Calculated properties

crystal	case	method	remark	result
Al0.375Ga0.625As/In0.1875Al0.8125As on AlAs0.4375P0.5625(110)	-	HSE06 + SOC	-	electron barrier from the first layer into the second -0.331 eV; hole barrier from the first layer into the second 0.126 eV; calculated first layer's gap 1.667 eV; calculated second layer's gap 1.462 eV
I4mm BaSrTi2O6(100) [perovskite (110)]/P-4m2 InGaAs2(112) [zincblende (110)] interface	-	r²SCAN+rVV10 with HSE06 band edges	-	valence offset (film less substrate) -3.34 eV; conduction offset (film less substrate) -0.60 eV
PtSn2 on O-terminated diamond(110)	-	r²SCAN	-	interface energy 1.43 J/m²
Pnma NiGe(101) on C2/m AlNbO4(110)	-	r²SCAN+rVV10 with HSE06 band edges	this method failed a lab check: a barrier's change between two metals on one substrate	electron barrier 1.47 eV; hole barrier 3.65 eV
Pnma IrSi(010) on Fm-3m KH(110)	-	r²SCAN+rVV10 with HSE06 band edges	this method failed a lab check: a barrier's change between two metals on one substrate	electron barrier 1.13 eV; hole barrier 3.38 eV
Pm-3m CsBr(110)/I-42d CdSiAs2(101) interface	-	r²SCAN+rVV10 with HSE06 band edges	-	valence offset (film less substrate) -1.61 eV; conduction offset (film less substrate) 2.50 eV
P6/mmm FeSn(0001) grown on F-43m InSb(111)A	-	r²SCAN+rVV10	-	shortest distance across 2.65 Å; interface dipole 0.83 eV
P63/mcm Sc5Si3(0001) on top of Fd-3m C(111)	-	r²SCAN+rVV10 with HSE06 band edges	this method failed a lab check: a barrier's change between two metals on one substrate	electron barrier 4.13 eV; hole barrier 1.18 eV
film of largely disordered TcY on a-Al2O3	-	r²SCAN	a learned potential made the glass	work function of the parted electrode 2.919 eV; unrelaxed work of separation 4.447 J/m²
film of crystalline Pt on a-ZrO2	-	r²SCAN	a learned potential made the glass; this method failed its lab check	effective work function 5.227 eV
Nb on AlGaN2(000-1)	-	r²SCAN	-	interface energy -0.53 J/m²
Fm-3m Ir2P(100) on P63/mmc WS2(0001)	-	r²SCAN+rVV10 with HSE06 band edges	this method failed a lab check: a barrier's change between two metals on one substrate	electron barrier 0.50 eV; hole barrier 1.01 eV
film of crystalline PtW on a-Al2O3, interfacial oxygen 4.5 nm⁻²	-	r²SCAN with HSE06 band edges	a learned potential made the glass; doubtful	hole barrier 3.191 eV
Ca/GaN(0001) metal-semiconductor junction	-	r²SCAN	-	interface energy -1.34 J/m²
P63/mmc V2AlC(0001) grown on I4/mcm Nb5Ge3(110)	-	r²SCAN+rVV10	-	work of separation 4.93 J/m²; shortest distance across 2.64 Å; contact potential 0.95 eV
LaAl0.25Sc0.75O3/PbSnO3 on PbSnO3(001)	-	a dielectric-dependent hybrid + SOC	this method failed a lab check: barrier for electrons	electron barrier from the first layer into the second -2.591 eV
GaAsP (P content 43.75%)/AlGaAs (Al content 93.75%) heterojunction, strained to Al0.6875Ga0.3125As (001)	-	HSE06 + SOC	-	electron barrier from the first layer into the second -0.094 eV; hole barrier from the first layer into the second 0.435 eV; calculated first layer's gap 1.644 eV; calculated second layer's gap 1.984 eV
I4/mmm Ba2ZrO4(001) grown on Pnnm FeSe2(101)	-	r²SCAN+rVV10	-	work of separation 0.50 J/m²; shortest distance across 3.31 Å; interface dipole -1.26 eV
K on BeTe(110)	-	r²SCAN	-	interface energy -1.78 J/m²
nitrogen replacing germanium at the interface between NiGe(001) and Ge(001)	1.03×10¹⁴ per cm²	r²SCAN	another sort of site lies lower; the contact is strongly strained; an idealized interface; this method failed its lab check	energy relative to the main interface site (in place of Ni, in the interface) -0.17 eV; energy relative to the main interface site (in place of Ni, in the interior of NiGe) 0.84 eV; energy relative to the main interface site (in place of Ge, in the interior of NiGe) 2.20 eV
2D heterostructure ZrS3/PtTeSe	-	r²SCAN+rVV10 with HSE06 band edges	this method failed a lab check: barrier for holes	hole barrier from the lower sheet into the upper 0.994 eV
Cmcm ZrGe2(010) grown on I-43m Ca4Al6O13(100)	-	r²SCAN+rVV10	this method failed a lab check: work of separation	work of separation 1.12 J/m²
TiN(100)/monolayer PbI2 contact	-	r²SCAN+rVV10	-	unrelaxed work of separation 0.375 J/m²; spacing 3.266 Å; work function of the contact 2.845 eV; change of vacuum level on adding the sheet 0.622 eV
I4/mmm NbPd3(001) on P-4m2 AlGaAs2(001) [zincblende (100)]	-	r²SCAN+rVV10 with HSE06 band edges	this method failed a lab check: a barrier's change between two metals on one substrate	electron barrier 1.23 eV; hole barrier 0.52 eV
P21/m HfS3(001)/P42/mnm MgF2(110) interface	-	r²SCAN+rVV10 with HSE06 band edges	-	valence offset (film less substrate) 4.71 eV; conduction offset (film less substrate) -2.98 eV
P63/mmc Nb4AlC3(0001) on top of Fm-3m CaF2(110)	-	r²SCAN+rVV10 with HSE06 band edges	this method failed a lab check: a barrier's change between two metals on one substrate	electron barrier 2.79 eV; hole barrier 6.70 eV
I222 Ag2BaSnSe4(010) grown on C2/m As2Te3(001)	-	r²SCAN+rVV10	-	work of separation 0.23 J/m²; shortest distance across 3.16 Å; interface dipole 0.00 eV
Fm-3m YN(100) grown on Pm-3m KZnF3(100)	-	r²SCAN+rVV10	-	work of separation 1.59 J/m²; shortest distance across 2.03 Å; interface dipole -0.64 eV
Ir(111)/LaGaO3(100) stack	-	r²SCAN+rVV10 with HSE06 band edges	-	electron barrier 2.50 eV
InAlSb (In content 37.5%)/InGaSb (In content 75%) heterojunction, strained to InAs0.25Sb0.75 (001)	-	HSE06 + SOC	-	electron barrier from the first layer into the second -0.732 eV; hole barrier from the first layer into the second -0.203 eV; calculated first layer's gap 1.019 eV; calculated second layer's gap 0.084 eV
P63/mmc BN(0001)/C2/m Ga4GeO8(20-1) interface	-	r²SCAN+rVV10 with HSE06 band edges	-	valence offset (film less substrate) 3.45 eV; conduction offset (film less substrate) 4.72 eV
Ru2Si/Si(111) metal-semiconductor junction, with Ba segregated at the interface	-	r²SCAN	-	interface energy -0.04 J/m²